r2SCAN+rVV10 predicts that the reaction Ge-Se + HBr → Ge-Br + H-Se of one molecule with one Ge-Se bond in amorphous phase of GeSe2 (at one 2.51 Å bond picked as typical, with the attacked Ge bonded to 3 Se and 1 Ge, and the leaving Se to 3 Ge at angles of 105° and 111° to the bond) (remark: barely checked against measurements; a learned potential made the glass; probably about 0.2 eV too low, to judge by coupled cluster on molecules; the highest of 2 saddles; a higher saddle may lie on the way) has a TS energy (relative to the isolated molecule and bare glass) of 0.85 eV and an energy barrier relative to the most stable pre-reaction complex at the bond of 1.35 eV.
r2SCAN+rVV10 gives the reaction Pt(MeCp)Me3 → Pt(MeCp)Me2* + Me* (dissociative adsorption) on clean platinum (111) surface (A = 1.07 nm² per surface cell) (remark: this method missed its lab check on barriers; a higher saddle may lie on the way; crowded by its periodic images; its electronic state is in doubt) a saddle-point energy relative to the separated reactants of -2.02 eV and an Ea,rev of 0.63 eV.
PBE0-D3(BJ) on r2SCAN+rVV10 geometries predicts that the reaction Hf-N + H2 → Hf-H + H-N of one molecule with one Hf-N bond in amorphous phase of Hf2Si2O5N2 (one low-product-energy Hf–N bond of 2.05 Å, attacked Hf with 3 N and 3 O neighbours, leaving N with 1 Si and 2 Hf neighbours, bond angles of 116° and 130° to it at the leaving N) (remark: barely checked against measurements; a learned potential made the glass; probably about 0.2 eV too low, to judge by coupled cluster on molecules; the search is unsure in glasses with a metal; the attacked bond doesn't fully break) has a TS energy (relative to the isolated molecule and bare glass) of 0.76 eV and an energy barrier relative to the most stable pre-reaction complex at the bond of 0.46 eV.
PBE0-D3(BJ) on r2SCAN+rVV10 geometries predicts that the reaction Ga-O + H2S → Ga-SH + H-O of one molecule with one Ga-O bond in amorphous phase of Ga2O3 (mean from a sample of 2 typical bonds) (remark: barely checked against measurements; a learned potential made the glass; probably about 0.2 eV too low, to judge by coupled cluster on molecules; the search is unsure in glasses with a metal; many such bonds gave no path; the molecule may have easier ways to react; at some sites the attacked bond doesn't fully break) has a TS energy (relative to the isolated molecule and bare glass) of 2.29 eV.
r2SCAN on r2SCAN+rVV10 geometries predicts that the reaction Si-N + H2S → Si-SH + H-N of one molecule with one Si-N bond in amorphous phase of Si2N2O (for one typical Si–N bond of length 1.73 Å, Si bound to 1 O and 3 N, departing N bound to 3 Si, Si–N–Si angles of 108° and 111° to this bond) (remark: barely checked against measurements; a learned potential made the glass; probably about 0.2 eV too low, to judge by coupled cluster on molecules; the attacked bond doesn't fully break) has a TS energy (relative to the isolated molecule and bare glass) of 5.12 eV and an energy barrier relative to the most stable pre-reaction complex at the bond of 4.64 eV.
rev-vdW-DF2 on r2SCAN+rVV10 geometries predicts that the reaction Si-O + CH3OH → Si-OCH3 + H-O of one molecule with one Si-O bond in SiOCN (amorphous, 11 at% H, model formula Si40O40N18C10H14) (min. found across such bonds) (remark: barely checked against measurements; the glass is a bond-switching model; probably about 0.2 eV too low, to judge by coupled cluster on molecules) has a TS energy (relative to the isolated molecule and bare glass) of 0.01 eV.
rev-vdW-DF2 on r2SCAN+rVV10 geometries gives the reaction Se-Se + H2 → Se-H + H-Se of one molecule with one Se-Se bond in amorphous As2Se3 (at one 2.37 Å bond picked for a low product, with the attacked Se bonded to 1 Se and 1 As, and the leaving Se to 1 Se and 1 As at an angle of 97° to the bond) (remark: barely checked against measurements; a learned potential made the glass; other bonds change too; probably about 0.2 eV too low, to judge by coupled cluster on molecules) a TS energy (relative to the isolated molecule and bare glass) of 1.57 eV and an energy barrier relative to the most stable pre-reaction complex at the bond of 1.34 eV.
rev-vdW-DF2 on r2SCAN+rVV10 geometries predicts that the reaction Ge-O + HBr → Ge-Br + H-O of one molecule with one Ge-O bond in amorphous phase of GeO2 (mean from a sample of 3 typical bonds) (remark: barely checked against measurements; a learned potential made the glass; probably about 0.2 eV too low, to judge by coupled cluster on molecules; at some sites the attacked bond doesn't fully break; at some sites a higher saddle may lie on the way) has a TS energy (relative to the isolated molecule and bare glass) of 0.60 eV and an energy barrier relative to the most stable pre-reaction complex at the bond of 0.88 eV.
r2SCAN+rVV10 predicts that the reaction Si-C + H2 → Si-H + H-C of one molecule with one Si-C bond in hydrogenated amorphous silicon carbonitride (a-SiCN:H, 21 at.% H, Si46N32C26H28 cell) (a single typical 1.91 Å bond between the attacked Si (bound to 2 N, 2 C) and the leaving C (bound to 1 H, 3 Si, angles to the bond 97°, 112°, 127°)) (remark: barely checked against measurements; the glass is a bond-switching model; other bonds change too; this glass's gap and easiest reactions may be those of defects; probably about 0.2 eV too low, to judge by coupled cluster on molecules) has a TS energy (relative to the isolated molecule and bare glass) of 2.68 eV and an energy barrier relative to the most stable pre-reaction complex at the bond of 2.74 eV.
r2SCAN on r2SCAN+rVV10 geometries gives the reaction C-C + HBr → C-Br + H-C of one molecule with one C-C bond in hydrogenated amorphous carbon (a-C:H) with 36% H (modelled as C96H54) (at one 1.58 Å bond picked for a low transition state, with the attacked C bonded to 4 C, and the leaving C to 1 H and 2 C at angles of 110° and 125° to the bond) (remark: barely checked against measurements; the glass is a bond-switching model; probably about 0.2 eV too low, to judge by coupled cluster on molecules; a higher saddle may lie on the way) a TS energy (relative to the isolated molecule and bare glass) of 0.68 eV.
r2SCAN+rVV10 predicts that the reaction ZrCp(NMe2)3 → Zr(C5H5)(NMe2)2* + NMe2* (dissociative adsorption) on bare m-HfO2(-111) (A = 1.31 nm² per surface cell) (remark: this method missed its lab check on barriers) has a saddle-point energy relative to the separated reactants of -2.07 eV and an Ea,rev of 1.37 eV.
RPBE//r2SCAN+rVV10 gives the reaction O-H* + AlCl3 → O-AlCl2* + HCl (first ligand exchange) on amorphous Ta2O5 with 4.7 OH per nm² (1.27 nm² cell) (remark: r2SCAN+rVV10 missed its lab check on barriers; a higher saddle may lie on the way; one patch of a glass that a learned potential made) a saddle-point energy relative to the separated reactants of -0.63 eV and an activation energy of the reverse reaction starting from an intermediate of 0.51 eV.